First-principles data

Calculations on Co2Si (space group Fm-3m) with PET-OMat-S (machine-learned potential) yield a lowest zone-centre optic mode frequency (negative when imaginary) of 236.7 cm^-1.

Calculations on trigonal ZrHf2Se4Te2 (space group P3m1, #156) (under an applied pressure of 2 GPa) with r2SCAN+rVV10 yield a lowest zone-centre optic mode frequency (negative when imaginary) of 23.30 cm^-1.